First-principles data

HMnCl3, In substituting for Mn in a sheet, 1 in 6 by HSE06 (remark: not the ground state; doubtful) → ionization energy 5.92 eV
Nb2AuC (space group Cmcm) by PBEsol → calculated bandgap energy 0.00 eV